Simulation summary

Formula & Case & Functional & Remark & Work of adhesion between the lower RhAl and the TaN [J/m²] & W$_{ad}$ between TaN and the overlying RhAl [J/m²] \\
\hline
the CsCl-type RhAl(110) / 7 atomic planes of N-terminated rock-salt TaN(111) / CsCl-type RhAl(110) junction & listed from the bottom up, matched at 8:12:8 surface cells, strained by up to 2.9%, each crystal's close-packed rows turned from the last one's by 7° then 7° & r²SCAN & this method missed its lab check; an idealized interface; a layer is distorted or partly rebuilt; counted to the lower form of the bare face & 1.37 & 1.28 \\